First-principles data

We ran rVV10 on triclinic C₃H₆N₈O₆ (P1̄) and found that its softest optical mode frequency at q = 0 (negative if unstable) is 39.97 cm⁻¹.
We ran SevenNet-0 (machine-learned potential) on orthorhombic Ti₃SiO (Cmcm) and found that its softest optical mode frequency at q = 0 (negative if unstable) is 100.5 cm⁻¹.
We ran PET-OMat-S (machine-learned potential) on orthorhombic MnCr₆Ga₆ (Immm) and found that its softest optical mode frequency at q = 0 (negative if unstable) is 37.85 cm⁻¹.
We ran PBEsol on monoclinic ordered Mg₀.₇₅Hg₀.₂₅S₀.₂₅Se₀.₇₅ (Pm) and found that its softest optical mode frequency at q = 0 (negative if unstable) is 27.14 cm⁻¹, its threshold energy for strong absorption (10 per micrometer) is 2.434 eV, its reflectance at 589 nm is 22.36 %, its refractive index at 589 nm is 2.758, its Im(ñ) at 589 nm is 0.292 and its refractive index at 193 nm is 2.098.
We ran AM05 on tetragonal CsNa₂TaSe₄ (I4̄2m) and found that its softest optical mode frequency at q = 0 (negative if unstable) is 38.99 cm⁻¹.
When monoclinic SrWF₆ (C2/m) is calculated with PET-MAD-S 1.6 (machine-learned potential) (remark: doubtful: it relaxed to a cell whose proportions differ from the given one's by over 8%), the softest optical mode frequency at q = 0 (negative if unstable) is 65.91 cm⁻¹.
When TaO2 (I41/a) (+4.5% shear strain between [110] and [001]) is calculated with r2SCAN, the softest optical mode frequency at q = 0 (negative if unstable) is 54.75 cm⁻¹.
We ran PBEsol on tetragonal AgLiCdSiSe₄ (I4̄) and found that its softest optical mode frequency at q = 0 (negative if unstable) is 35.63 cm⁻¹.
When monoclinic InBiS₂ (C2/m) is calculated with SevenNet-0 (machine-learned potential), the softest optical mode frequency at q = 0 (negative if unstable) is 19.13 cm⁻¹.
We ran PET-MAD-S 1.6 (machine-learned potential) on Ge2SnTe4 (C2/m) and found that its softest optical mode frequency at q = 0 (negative if unstable) is 37.67 cm⁻¹.
When tetragonal ordered BeSn₀.₅Ge₀.₅Bi₂ (I4̄) is calculated with MACE-MPA-0 (machine-learned potential), the softest optical mode frequency at q = 0 (negative if unstable) is 37.11 cm⁻¹.
We ran PBEsol on tetragonal MgBeZn₂S₄ (I4̄2m) and found that its softest optical mode frequency at q = 0 (negative if unstable) is 106.6 cm⁻¹, its direction-averaged optical dielectric constant is 5.404, its long-wavelength refractive index n∞ averaged over polarisation directions is 2.325 and its birefringence n∥ − n⊥ relative to the optic axis is -0.012.
We ran MACE-MPA-0 (machine-learned potential) on monoclinic Ti₄Si₂SnPb (P2/m) and found that its softest optical mode frequency at q = 0 (negative if unstable) is 38.59 cm⁻¹.
When Ba4SiGe3 (Cm) is calculated with SevenNet-l3i5 (machine-learned potential), the softest optical mode frequency at q = 0 (negative if unstable) is 48.35 cm⁻¹.
We ran PBEsol on wurtzite cadmium monoxide (uniaxial strain ε = -2% along [112̄0]) and found that its softest optical mode frequency at q = 0 (negative if unstable) is 50.70 cm⁻¹.
When Cu2GaScO4 (P-3m1) (on the lattice of Cu2GaAlO4) is calculated with PBEsol, the softest optical mode frequency at q = 0 (negative if unstable) is 21.30 cm⁻¹, the direction-averaged optical dielectric constant is 6.544 and the long-wavelength refractive index n∞ averaged over polarisation directions is 2.558.